DFT results

α-Al₂O₃, Mg-on-Al substitution next to a Si-on-Al substitution, charge -1, spin 1/2, about C1 symmetry, nucleus: Al with 6 O at 1.83 to 2.01 Å, 3.37 Å from the atom with the most spin by PBEsol on HSE06 geometries (remark: this charge is never the stable one) -> aluminum-27 nuclear quadrupole coupling eQV_zz/h 2.37 MHz, atomic spin population (Voronoi partitioning) 0.007 electrons
wurtzite AlN (P63mc), Ga on Al's site next to interstitial N, charge +1, spin 1, about Cs symmetry, nucleus: Al with 4 N at 1.85 to 1.90 Å, 1.9 Å from the atom with the most spin by PBEsol on HSE06 geometries -> aluminum-27 nuclear quadrupole coupling eQV_zz/h 13.5 MHz, atomic spin population (Voronoi partitioning) 0.038 electrons
diamond cubic Si, substitutional Al next to substitutional Se, charge 0, spin 1/2, about C3v symmetry, nucleus: Al with 3 Si at 2.41 Å and 1 Se at 2.55 Å, part of the defect, 4.04 Å from the atom with the most spin by DD-PBE0 on HSE06 geometries (remark: probably depends on the cell's size) -> aluminum-27 nuclear quadrupole coupling eQV_zz/h 18.7 MHz, atomic spin population (Voronoi partitioning) 0.024 electrons
monoclinic HfO₂ (P2₁/c), Al-on-Hf substitution next to a Si-on-Hf substitution, charge 0, spin 1/2, about C1 symmetry, nucleus: Al with 6 O at 1.86 to 2.01 Å, part of the defect, 4.95 Å from the atom with the most spin by DD-PBE0 on HSE06 geometries (remark: a lower, rearranged state exists) -> aluminum-27 nuclear quadrupole coupling eQV_zz/h 5.91 MHz, atomic spin population (Voronoi partitioning) 0.000 electrons
sinoite (Si₂N₂O), Al-on-Si substitution next to a B-on-Si substitution, charge -1, spin 1/2, about C1 symmetry, nucleus: Al with 1 O at 1.71 Å and 3 N at 1.80 to 1.90 Å, part of the defect, 1.9 Å from the atom with the most spin by PBEsol on HSE06 geometries (remark: the sign means little, as η is near 1) -> aluminum-27 nuclear quadrupole coupling eQV_zz/h 4.48 MHz